DFT results

Within ωB97M-V//r2SCAN+rVV10, the reaction [C4H12NSi]* + Mo(cht)(CO)3 → [C4H12NSi]Mo(cht)(CO)2* + CO (Mo(cht)(CO)3 = tricarbonyl(cycloheptatriene)molybdenum) at a full inhibitor layer of bis(dimethylamino)dimethylsilane (bound by SiMe2(NMe2)2 + H* → SiC4H12N* + C2H7N; 2.1 per nm²) on a-SiO2 (4.1 OH/nm²) (1.45 nm² supercell) (remark: not checked against measurements; from a constrained structure, not a true saddle; one patch of a glass that a learned potential made; the reference layer relaxed to a lower form; the slab has a lower form) is found to have an E_TS relative to the separated reactants of 0.38 eV and a reaction barrier from the adsorbed state of 1.30 eV.